With DFT (r2SCAN), we obtain for Hf (hafnium) [Fm$\bar{3}$m] (non-spin-polarized) a formation enthalpy of 0.1 eV atom⁻¹.
Calculations on BaBe3O4 [P-62c] with DFT (r2SCAN) yield a formation enthalpy of -2.9 eV atom⁻¹.
Calculations on Ni$_5$Cu$_6$ [C2/m] with DFT (r2SCAN) yield a formation enthalpy of 0.1 eV atom⁻¹.
Calculations on La$_2$ReO$_5$ [I4/m] with r2SCAN+rVV10 yield a formation enthalpy of -3.1 eV atom⁻¹.
Calculations on Sb$_8$Se$_3$ [R$\bar{3}$m] with r2SCAN+rVV10 yield a formation enthalpy of -0.1 eV atom⁻¹.
With r2SCAN+rVV10, we obtain for TaTeCl$_9$ [C2/c] a formation enthalpy of -1.3 eV atom⁻¹.
Calculations on CsRu2S2 [I4/mmm] with DFT (r2SCAN) yield a formation enthalpy of -0.7 eV atom⁻¹.
With HSE06+D3, we obtain for Ag2PbSeS2 [Cmc21] a formation enthalpy of -0.1 eV atom⁻¹.
Calculations on Sr$_{23}$Sn$_4$VO$_{32}$ [Cmmm] with r2SCANh yield a formation enthalpy of -2.7 eV atom⁻¹.
With r2SCAN+rVV10, we obtain for Ca$_3$VN$_3$ [Cmcm] a formation enthalpy of -1.3 eV atom⁻¹.
With r2SCAN+rVV10, we obtain for In$_2$SnTe [I$\bar{4}$2d] a formation enthalpy of -0.2 eV atom⁻¹.
Calculations on Hf$_2$TaMn$_3$ [P$\bar{3}$m1] with DFT (r2SCAN) yield a formation enthalpy of 0.0 eV atom⁻¹.
Calculations on AcIr$_2$Zn$_4$ [P4$_2$/mnm] with DFT (r2SCAN) yield a formation enthalpy of -0.5 eV atom⁻¹.
Calculations on pyrochlore La2Ti2O7 [Fd-3m] with hybrid DFT (HSE06) yield a formation enthalpy of -3.4 eV atom⁻¹.
Calculations on rhombohedral Sb2Te3 [R-3m] with vdW-DF-cx yield a formation enthalpy of -0.1 eV atom⁻¹. As measured, it has a formation enthalpy of -56.49 kJ/mol (273 K, metal solution calorimetry).
With DFT (r2SCAN), we obtain for MgGa2Te4 [I-4] a formation enthalpy of -0.6 eV atom⁻¹.
With DFT (r2SCAN), we obtain for EuTiO$_3$ (ETO) [Pm$\bar{3}$m] a formation enthalpy of -3.5 eV atom⁻¹.
With DFT (r2SCAN), we obtain for A15 Mo$_3$Os [Pm$\bar{3}$n] a formation enthalpy of 0.0 eV atom⁻¹.
With DFT (r2SCAN), we obtain for ordered ZnTe$_{0.2}$Se$_{0.8}$ [R3m] a formation enthalpy of -0.8 eV atom⁻¹.
With DFT (r2SCAN), we obtain for Zr$_8$N$_5$ [P$\bar{4}$m2] a formation enthalpy of -1.5 eV atom⁻¹.
Calculations on Sc$_3$Pd$_4$In [Im$\bar{3}$m] with DFT (r2SCAN) yield a formation enthalpy of -0.8 eV atom⁻¹.
Calculations on Ti4GeSi7 [I212121] with DFT (r2SCAN) yield a formation enthalpy of -0.5 eV atom⁻¹.
Calculations on Sc$_7$ZrB$_{24}$O$_{48}$ [P1] with DFT (r2SCAN) yield a formation enthalpy of -2.8 eV atom⁻¹.
With HSE06+D3, we obtain for Mo$_7$(AsF$_6$)F$_{42}$ [Immm] a formation enthalpy of -2.3 eV atom⁻¹.